Fe-Ni compound Fe2Ni (Cmme), (110) surface, 4.6 Å thin film by DFT-PBEsol → mean NN distance 2.357 Å, minimum interatomic distance 2.345 Å
ScInCd2Al2O8 (Pm) by DFT-PBE → cell volume per atom 12.4 Å³ per atom
Hf-Zr-Mo-W compound HfZrMoW3 (R3m) by SevenNet-0 (machine-learned potential) → cell volume per atom 18.6 Å³ per atom
Y4InN5 (yttrium indium nitride) (Immm), (010) surface, 9.7 Å thin film by DFT-PBE → electron affinity χ 2.66 eV
(001) rutile CrO2 surface, 7.2 Å thin film by DFT-PBE → net spin moment 0.67 Bohr magnetons per atom
LiBeAs (lithium beryllium arsenide) (P4/nmm), (100) surface, 14.9 Å thin film by SCAN → electron affinity χ 2.78 eV
KBiS2 (R-3m), (11-20) surface, 6.2 Å film by DFT-PBE → surface energy γ 0.50 J/m^2
(001) rock-salt ZnO surface, 6.4 Å thin film by DFT-PBEsol → mean NN distance 2.119 Å, height difference between the highest and lowest nuclei in the film 4.297 Å, minimum interatomic distance 2.102 Å
TaW (Pm-3m) by WC → computed bandgap energy 0.00 eV
PtCoO2 (platinum cobalt oxide) (R-3m), (11-20) surface, 4.2 Å thin film by DFT-PBE → electronic density of states near the Fermi level (within about 0.2 eV) 0.848 states/eV per atom
HfSSe (P3m1), 2D sheet, layer count 2 by DFT (LDA) (remark: doubtful) → electron affinity χ 5.29 eV
Mg3NiO4 (Pm-3m) by DFT (LDA) (remark: not the ground state) → net spin moment 0.00 Bohr magnetons per atom
Ru2Pt (Immm), (001) surface, 4.1 Å film by r2SCAN+D3(BJ)-ATM → electronic density of states near the Fermi level (within about 0.2 eV) 1.656 states/eV per atom
Si7C3Ge4 (R3m), neutral Si-site vacancy (site 4 of 7), 42-atom cell, chemical potentials of the pure elements by DFT (r2SCAN) (remark: doubtful: it includes the strain energy of another functional's geometry) → energy of formation 1.07 eV
CdZn2Se3 (cadmium zinc selenide) (Imm2) by DFT-PBE → a-axis length 4.147 Å, unit cell dimension b 12.48 Å, unit-cell parameter c 5.911 Å, ρ_calc 5.210 g/cm^3, mean NN distance 2.514 Å, minimum interatomic distance 2.483 Å
ZrTiSi2 (zirconium titanium silicide) (Pmn21), (100) surface, 3.7 Å thin film by DFT-PBE → mean NN distance 2.522 Å, height difference between the highest and lowest nuclei in the film 2.112 Å, minimum interatomic distance 2.409 Å